Calculated properties

We ran DFT (r2SCAN) on interstitial boron in ThUCu4Si4 (P4/mmm, tetragonal) and found that its binding energy of one added B atom is -1.92 eV, its volume that one added B atom takes up is 11.2 Å³ and its change of the cell's net moment with one B atom added is 0.12 μB.

We ran r2SCAN+U on interstitial boron in Ba2NiUO6 (Fm-3m, cubic) and found that its binding energy of one added B atom is 1.33 eV, its volume that one added B atom takes up is 23.2 Å³ and its change of the cell's net moment with one B atom added is 3 μB.